First-principles data

[HSE] BaSrCa5Bi2SiO6 (space group Cm, #8): calculated band gap = 1.4 eV
[HSE] Ba2MgSe3 (space group Pnma, #62): calculated band gap = 2.9 eV
[r2SCANh] SrCa2PSI (space group P3m1, #156): calculated band gap = 2.2 eV
[DD-RSH-CAM] Sm2MgSiO6 (space group P21/c) (remark: 4f levels left out): calculated band gap = 7.7 eV
[r2SCAN+rVV10] Na2BeI4 (space group I-42m): calculated band gap = 4.6 eV
[r²SCAN] TaSi2N4 (space group P63/mmc): calculated band gap = 0.4 eV
[HSE] NaCuNb2S4 (space group P3m1, #156): calculated band gap = 0.7 eV
[HSE] TlRe2O8 (space group P-1): calculated band gap = 3.2 eV
[HSE] Li2ZnSi2Te2Se4 (space group P1, #1): calculated band gap = 2.5 eV
[r²SCAN] Sc2Hf3Ir3Cu2Sn2Sb3 (space group P3m1): calculated band gap = 0.0 eV
[HSE] Mg2Hf3Zr2O12 (space group P-1, #2): calculated band gap = 5.9 eV
[r2SCAN+rVV10] Cs7AsTe2 (space group Cm, #8): calculated band gap = 0.6 eV